{"compound": "reaction 3 MoO2F2(g) + 4 CO(g) → Mo(s) + 2 MoOF3(g) + 4 CO2(g)", "method": "rev-vdW-DF2", "remark": "this method missed its lab check, putting depositions too far uphill", "reaction energy without zero-point or thermal corrections [eV]": -1.66, "Gibbs reaction energy at 200 °C, all gases at 1 bar each [eV]": -0.60, "Gibbs reaction energy at 300 °C, all gases at 1 bar each [eV]": -0.44, "Gibbs reaction energy at 400 °C, all gases at 1 bar each [eV]": -0.28}
{"compound": "reaction Ru(acac)2(CO)2(g) + 6 HCOOH(g) → Ru(s) + 18 CO(g) + 13 H2(g)", "system": "acac: acetylacetonate", "method": "r2SCAN+rVV10//rev-vdW-DF2", "remark": "this method missed its lab check, putting depositions too far uphill", "reaction energy without zero-point or thermal corrections [eV]": 25.55, "Gibbs reaction energy at 200 °C, all gases at 1 bar each [eV]": 5.80, "Gibbs reaction energy at 300 °C, all gases at 1 bar each [eV]": 2.45, "Gibbs reaction energy at 400 °C, all gases at 1 bar each [eV]": -0.91}